| Formula | System | Functional | Remark | Oxygen-17 quadrupolar coupling C_Q [MHz] |
|---|---|---|---|---|
| amorphous InGaZnO4 (cooled at 3 K/ps) | O atom (bonded to 1 In, 1 Ga and 1 Zn; 2.50 Å from the defect) at interstitial H (charge -1; as a hydroxyl; nearest metals Ga at 2.4 Å, In at 2.6 Å, Ga at 2.7 Å, Ga at 2.9 Å and Zn at 3.1 Å) | LAK on r2SCAN geometries | such values missed their lab check; a learned potential made the glass; metals trap two of the electrons, and in HSE06 such forms are almost never as stable as charge +1 | -4.83 |